With PET-OMat-S (machine-learned potential), we obtain for an As atom occupying a Te lattice site (AsTe) in rhombohedral HgCdSTe (space group R3m, #160) (1 out of 7) a substitution energy of 1.15 eV. With PBE, we obtain for Lu substituting for Zr in TiZrS3Se (space group P3m1) (1 in 4) (remark: doubtful: it includes the strain energy of another functional's geometry) a substitution energy of 0.34 eV. With MACE-MPA-0 (machine-learned potential), we obtain for Fe substituting for Rh in B2 RhAl (space group Pm-3m) (1 in 16) a substitution energy of 1.48 eV. Calculations on P substituting for S (next to 3 Mo) in TiMoS4 (space group P-6m2) (1 in 16) with PET-OMat-S (machine-learned potential) (remark: doubtful: it includes the strain energy of another functional's geometry) yield a substitution energy of 1.45 eV. Calculations on an Al atom occupying a Si lattice site (AlSi) in tetragonal NiCoSi₄ (space group P4/mmm, #123) (biaxial ε∥ = -1% on (001), doping level 1/16) with PBEsol yield a substitution energy of 0.02 eV. Calculations on a Sb atom occupying a S lattice site (SbS) in rhombohedral ScLiS₂ (space group R3̄m, #166) (1 out of 14) with MACE-MPA-0 (machine-learned potential) yield a substitution energy of 3.61 eV. With r²SCAN, we obtain for a Ga atom occupying a Si lattice site (GaSi) in 2H-SiC (1 out of 18) (remark: doubtful: it includes the strain energy of another functional's geometry) a substitution energy of 2.64 eV. Calculations on a Nb atom occupying a Hf lattice site (NbHf) (site 2 of 2) in tetragonal ordered Hf₀.₈Ti₀.₂N (space group I4/mmm, #139) (1 out of 20) with PBEsol (remark: doubtful) yield a substitution energy of 1.32 eV. Calculations on F substituting for S (site 1 of 3) in HgS (space group P63mc) (1 in 18) with SevenNet-l3i5 (machine-learned potential) yield a substitution energy of -1.62 eV. Calculations on In substituting for Zn (site 2 of 3) in Mg2HgZn3S6 (space group P3m1) (1 in 9) with MACE-MPA-0+D3(BJ) (machine-learned potential) yield a substitution energy of 0.52 eV. Calculations on a C atom occupying a N lattice site (CN) in β-TaNO (1 out of 8) with PET-OMat-S+D3(BJ) (machine-learned potential) yield a substitution energy of 3.70 eV. With PBE, we obtain for a Zn atom occupying an In lattice site (ZnIn) in rhombohedral Al₃GaInAs₅ (space group R3m, #160) (1 out of 4) a substitution energy of 0.14 eV. Calculations on an Al atom occupying a Ge lattice site (AlGe) in trigonal Ge₂As₂Te₅ (space group P3̄m1, #164) (1 out of 8) with LDA yield a substitution energy of -0.47 eV. Calculations on a Zn atom occupying a Ga lattice site (ZnGa) (site 2 of 2) in tetragonal Ga₂MgGeN₄ (space group I4̄, #82) (1 out of 10) with PET-OMat-S+D3(BJ) (machine-learned potential) yield a substitution energy of 1.91 eV. Calculations on Zn substituting for Cu (site 1 of 2) in CaCu2SnSe4 (space group I-4) (1 in 8) with MACE-MPA-0 (machine-learned potential) yield a substitution energy of -0.64 eV. With PBEsol, we obtain for Au substituting for Pt (site 2 of 4) in TiPtSi2 (space group Pm) (1 in 8) a substitution energy of 1.33 eV.